When an unsupported 6-cation-layer HfO2 (101) slab cleaved from the tetragonal P42/nmc phase (indexed on a 3.6 × 3.6 × 5.2 Å cell, 1×2 cell, bare, doped with 2 Al for Hf and 1 O vacancy per 89 Å² cell, dopants in the middle layers) is calculated with r²SCAN on r²SCAN+rVV10 geometries (remark: not checked against measurements; the doped film is only metastable), the dissolution energy of α-Al₂O₃ in the host, with monoclinic HfO2 expelled is 0.816 eV per Al and the magnitude of the dopant-induced change in the vacuum potential step across the slab is 0.20 eV.